[r2SCAN meta-GGA] CdCaAsH (P63mc), uniaxially strained by +1.5% along [11-20] (remark: without LO-TO splitting): highest phonon wavenumber at q = 0 (without LO–TO splitting) = 1357 cm^-1
[DFT (PBEsol)] MgZrZn (P4/nmm), +3.6% biaxial strain in the (001) plane, other dimensions held: near-Fermi-level density of states (DOS, window half-width ≈ 0.2 eV) = 0.677 states/eV per atom, total energy per atom referenced to zero strain = 23.66 meV/atom, direction-averaged in-plane stress σ_ip (positive for tension) = 4.849 GPa
[r2SCAN meta-GGA] Hf2TiB6 (P6/mmm): density = 9.158 g/cc, average distance from each atom to its closest neighbor = 2.005 Å, unit cell dimension a = 5.369 Å, unit-cell edge length c = 3.411 Å, mean distance d_avg of the 12 nearest atoms from the Ti site = 2.458 Å
[optB88-vdW] L12 titanium trialuminide: ΔH_f = -0.39 eV atom⁻¹; vs expt.: TiAl3 (γ, I4/mmm): formation enthalpy = -142.3 kJ/mol, or -0.3687 eV/atom
[DFT (PBEsol)] CaB2Se4 (Cccm): lowest Γ-point phonon frequency excluding acoustic modes (imaginary reported as negative) = 55.32 cm^-1, mean clamped-ion dielectric constant = 6.655, mean long-wavelength refractive index = 2.580
[HSE06 hybrid DFT] VMoCr2N4 (P3m1), +2.4% (0001) biaxial strain: near-Fermi-level density of states (DOS, window half-width ≈ 0.2 eV) = 0.359 states/eV per atom, total energy per atom referenced to zero strain = 23.28 meV/atom, direction-averaged in-plane stress σ_ip (positive for tension) = 17.23 GPa
[DFT (PBEsol)] CuRuTi2 (Fm-3m): computed energy gap = 0.00 eV
[r2SCAN meta-GGA] Zn2CdBe2Te5 (I-4m2): ΔH_f = -0.49 eV atom⁻¹